According to PBEsol, NbRuO4 in Cmmm (-1.2% [010] uniaxial strain) has an a-axis length of 6.484 angstrom, a cell parameter along the b axis of 6.517 angstrom, a cell parameter along the c axis of 3.111 angstrom, a mass per unit volume of 6.517 g/cm3, an average distance from each atom to its closest neighbor of 1.991 angstrom and a shortest Ru–neighbor distance in the first coordination shell of 1.988 angstrom.
At the PBE level, Ir2PdRuSi8 in P2/m (under 2.5 GPa pressure) shows an a-axis length of 6.914 angstrom, a cell parameter along the b axis of 4.073 angstrom, a cell parameter along the c axis of 6.969 angstrom, a mass per unit volume of 7.328 g/cm3, an average distance from each atom to its closest neighbor of 2.449 angstrom and a ⟨dNN⟩ (Pd site, 8-fold coordination) of 2.496 angstrom.
At the LDA level, a sheet of NbVS4 shows an a-axis length of 3.189 angstrom, a cell parameter along the b axis of 5.519 angstrom, an average distance from each atom to its closest neighbor of 2.351 angstrom, an out-of-plane distance between the outermost atoms of 3.087 angstrom, a shortest V–neighbor distance in the first coordination shell of 2.331 angstrom and a longest V–X distance (X = first-shell neighbor) of 2.346 angstrom.
At the PBE level, bismuth orthoniobate in I-4m2 (under 20 GPa pressure) shows an a-axis length of 3.904 angstrom, a cell parameter along the c axis of 11.32 angstrom, a mass per unit volume of 7.040 g/cm3, an average distance from each atom to its closest neighbor of 1.989 angstrom, a shortest O–neighbor distance in the first coordination shell of 1.949 angstrom and a longest O–X distance (X = first-shell neighbor) of 2.142 angstrom. In the lab, BiNbO4 (phase not stated) at ambient pressure shows a density of 7.297 g/cm³ (from XRD lattice parameters).
At the PBE level, SnCo2Pr2Tm4 in Immm shows an a-axis length of 9.360 angstrom, a cell parameter along the b axis of 9.665 angstrom and a cell parameter along the c axis of 10.12 angstrom.
According to PBEsol, ordered In0.5Al0.5N in P3m1 ((11-20) in-plane biaxial strain of +1%) has an a-axis length of 3.326 angstrom, a cell parameter along the c axis of 5.503 angstrom, a mass per unit volume of 5.396 g/cm3, an average distance from each atom to its closest neighbor of 1.961 angstrom, a shortest N–neighbor distance in the first coordination shell of 1.877 angstrom and a longest N–X distance (X = first-shell neighbor) of 2.192 angstrom.
According to PBEsol, α-dititanium trioxide has an a-axis length of 5.044 angstrom, a cell parameter along the c axis of 13.89 angstrom, a mass per unit volume of 4.679 g/cm3, an average distance from each atom to its closest neighbor of 1.999 angstrom, a shortest O–neighbor distance in the first coordination shell of 1.999 angstrom and a longest O–X distance (X = first-shell neighbor) of 2.057 angstrom. Experimentally, Ti2O3 (R-3c) has a = 5.158, c = 13.611 Å (corundum, 296 K) and a density of 4.49 g/cm³ (corundum).
At the PBE level, ordered Si0.5Ge0.3Sn0.2 in R3m ((0001) in-plane biaxial strain of +0.75%) shows an a-axis length of 4.121 angstrom, a cell parameter along the c axis of 50.08 angstrom, a mass per unit volume of 4.029 g/cm3, an average distance from each atom to its closest neighbor of 2.457 angstrom, a shortest Sn–neighbor distance in the first coordination shell of 2.563 angstrom and a longest Sn–X distance (X = first-shell neighbor) of 2.682 angstrom.
At the PBE+U level, BiFe3Li2O8 in R-3m shows an a-axis length of 6.064 angstrom and a cell parameter along the c axis of 15.56 angstrom.
At the PBEsol level, Ni3Sn2Bi2 in C2/m (-1% biaxial strain in the (010) plane) shows an a-axis length of 12.28 angstrom, a cell parameter along the b axis of 4.128 angstrom, a cell parameter along the c axis of 5.398 angstrom, a mass per unit volume of 10.53 g/cm3, an average distance from each atom to its closest neighbor of 2.622 angstrom and a shortest Bi–neighbor distance in the first coordination shell of 2.578 angstrom.
According to PBE, In6PAs3Sb2 in P3m1 ((0001) in-plane biaxial strain of +1.2%) has an a-axis length of 4.113 angstrom, a cell parameter along the c axis of 20.77 angstrom, a mass per unit volume of 6.484 g/cm3, an average distance from each atom to its closest neighbor of 2.874 angstrom and an out-of-plane strain ε⊥ for the (0001) orientation of -1.341 %.
According to PBE, VHf10Sb5 in I422 has an a-axis length of 11.06 angstrom and a cell parameter along the c axis of 5.586 angstrom.
At the r2SCAN level, AlGaIn4As6 in Cm shows an a-axis length of 18.41 angstrom, a cell parameter along the b axis of 4.212 angstrom, a cell parameter along the c axis of 8.423 angstrom, a mass per unit volume of 5.254 g/cm3, an average distance from each atom to its closest neighbor of 2.558 angstrom and a conventional-cell β of 103.2 deg.
At the PBEsol level, AlInO3 in P63/mmc ((0001) in-plane biaxial strain of -2%) shows an a-axis length of 3.189 angstrom, a cell parameter along the c axis of 12.10 angstrom, a mass per unit volume of 5.914 g/cm3, an average distance from each atom to its closest neighbor of 1.928 angstrom, a shortest O–neighbor distance in the first coordination shell of 1.841 angstrom and a longest O–X distance (X = first-shell neighbor) of 1.900 angstrom.
At the PBEsol level, SnZrSi2O8 in Immm shows an a-axis length of 5.887 angstrom, a cell parameter along the b axis of 6.360 angstrom, a cell parameter along the c axis of 6.495 angstrom, a mass per unit volume of 5.382 g/cm3, an average distance from each atom to its closest neighbor of 1.845 angstrom and a shortest Zr–neighbor distance in the first coordination shell of 2.043 angstrom.
At the PBEsol level, GaIn2As3 in Imm2 shows an a-axis length of 4.194 angstrom, a cell parameter along the b axis of 12.60 angstrom, a cell parameter along the c axis of 5.957 angstrom, a mass per unit volume of 5.529 g/cm3 and an average distance from each atom to its closest neighbor of 2.514 angstrom.